Calculated properties

ditantalum silicide [I4/mcm], freestanding 0.72-nm-thick (100)-oriented thin film, conduction along [010] at 300 K, 7 layers of atoms, each face ending in silicon; PBEsol on rescaled r²SCAN geometries (remark: not checked against measurements); ballistic electrical conductance per unit width with a rigid -0.2 eV shift of the Fermi level: 3.96 G₀/nm; ballistic electrical conductance per unit width with a rigid -0.1 eV shift of the Fermi level: 4.42 G₀/nm; ballistic electrical conductance per unit width with a rigid +0.1 eV shift of the Fermi level: 4.23 G₀/nm; ballistic electrical conductance per unit width with a rigid +0.2 eV shift of the Fermi level: 3.56 G₀/nm